Simulation summary

PET-MAD-S 1.6+D3(BJ) (machine-learned potential) run on BaCaSe2 (P63/mmc) finished: V/N = 30.3 Å3/atom
hybrid DFT (HSE06) run on GeSiC2 (P-4m2) finished: calculated band-gap energy = 2.32 eV
DFT (PBEsol) run on IrPd3 (I4/mmm) finished: phonon-limited basal-plane resistivity at 300 K = 11.18 μΩ cm, 300 K lattice-scattering resistivity along c = 23.53 μΩ cm, λ = 0.331, mean free path l_e of conduction electrons at 300 K = 5.535 nm
N12-SX run on CsRbV2N4 (F-43m) finished: calculated band-gap energy = 1.33 eV
DFT (r2SCAN) run on TaAs (I4_1md), sheared by +3% between the [001] and [110] axes finished: avg. NN distance r_NN = 2.597 Å, minimum distance from Ta to its nearest neighbors = 2.597 Å, maximum first-shell Ta–neighbour separation r_max = 2.627 Å
hybrid DFT (HSE06) run on ScZrN (P-6m2) finished: calculated band-gap energy = 0.00 eV
DFT (r2SCAN) run on YCo4Ga (F-43m), [001] axis strained by -3%, remaining dimensions unchanged (remark: without LO-TO splitting) finished: top zone-centre optical mode = 313 cm⁻¹
r²SCAN+rVV10 run on BaZnH2O2At2 (Cm) finished: electron effective mass = 0.29 m0
DFT (LDA) run on CsYCdI6 (P312) (remark: without LO-TO splitting) finished: top zone-centre optical mode = 181 cm⁻¹
SevenNet-0 (machine-learned potential) run on Ga2AlSb2As (Imm2) finished: V/N = 27.7 Å3/atom
PBEsol+D3(BJ) run on Mg4SnSiO8 (I-4) (remark: doubtful: it includes the strain energy of another functional's geometry) finished: ΔH_f = -2.50 eV atom⁻¹
PBEsol+SOC run on MnMo4 (R-3m) (remark: not the ground state) finished: magnetic moment = 0.45 μ_B/atom